{"compound": "Al₂LaO₆Y", "space_group": "R32, no. 155", "system": "+1.2% equibiaxial strain in (0001)", "method": "PBEsol", "lowest q = 0 optical phonon frequency ν_opt (minus sign if imaginary) [cm-1]": -76.95, "average ε∞": 4.505, "n∞ (orientational average)": 2.123, "extraordinary minus ordinary refractive index": -0.042}
{"compound": "C₅HfW₄", "space_group": "R3̄m, no. 166", "method": "PET-OMat-S (machine-learned potential)", "lowest q = 0 optical phonon frequency ν_opt (minus sign if imaginary) [cm-1]": 62.49}
{"compound": "Al₃As₄In", "space_group": "P4̄3m, no. 215", "system": "using the InGa₃As₄ cell parameters", "method": "PET-MAD-S 1.6 (machine-learned potential)", "lowest q = 0 optical phonon frequency ν_opt (minus sign if imaginary) [cm-1]": 73.56}
{"compound": "rocksalt ClNa", "space_group": "Fm3̄m, no. 225", "system": "+2% strain along [001], no Poisson relaxation", "method": "revPBE", "lowest q = 0 optical phonon frequency ν_opt (minus sign if imaginary) [cm-1]": 105.8}
{"compound": "GaIn₃P₂Sb₂", "space_group": "Cmm2, no. 35", "system": "under an applied pressure of 1 GPa", "method": "PET-OMAD-S (machine-learned potential)", "lowest q = 0 optical phonon frequency ν_opt (minus sign if imaginary) [cm-1]": 35.42}
{"compound": "Ga2TeSe", "space_group": "P-3m1", "system": "-3.6% uniaxial strain along [0001], other dimensions held", "method": "MACE-MPA-0+D3(BJ) (machine-learned potential)", "lowest q = 0 optical phonon frequency ν_opt (minus sign if imaginary) [cm-1]": 22.89}
{"compound": "Cd₄KP₃", "space_group": "R3̄m, no. 166", "system": "-1.5% equibiaxial strain in (0001)", "method": "PBEsol", "lowest q = 0 optical phonon frequency ν_opt (minus sign if imaginary) [cm-1]": 43.04}
{"compound": "Ge5C", "space_group": "P-62m", "method": "MACE-MPA-0 (machine-learned potential)", "lowest q = 0 optical phonon frequency ν_opt (minus sign if imaginary) [cm-1]": 71.81}
{"compound": "FeB-type SiTi", "system": "uniaxial strain ∥ [010]: +3%", "method": "PBE", "lowest q = 0 optical phonon frequency ν_opt (minus sign if imaginary) [cm-1]": 168.5}
{"compound": "hexagonal CdTe", "space_group": "P6₃mc, no. 186", "method": "WC", "lowest q = 0 optical phonon frequency ν_opt (minus sign if imaginary) [cm-1]": 25.53}
{"compound": "PbSnF2Br2", "space_group": "P4mm", "method": "PET-MAD-S 1.6 (machine-learned potential)", "lowest q = 0 optical phonon frequency ν_opt (minus sign if imaginary) [cm-1]": -84.99}
{"compound": "CdHgMgSe₃", "space_group": "P3m1, no. 156", "method": "r2SCAN+rVV10", "lowest q = 0 optical phonon frequency ν_opt (minus sign if imaginary) [cm-1]": 20.17}